Simulation summary

## amorphous InGaZnO4, H atom (neighbours Zn at 1.66 Å (which has 3 O), Zn at 1.81 Å (3 O); nearest O at 2.27 and 2.46 Å) at an O vacancy with one H 2.5 Å away (charge 0; as H on metal; the missing O was bonded to 2 In and 2 Zn; the metals nearest to the vacant site are In at 2.3 Å, Zn at 2.4 Å, Zn at 2.4 Å, In at 2.8 Å and Zn at 2.9 Å)
LAK on r2SCAN geometries results
remark: a learned potential made the glass; it may ionize in a larger cell; this form is never the stable one in HSE06
s-orbital spin population in the atom's PAW sphere: 0.005 electrons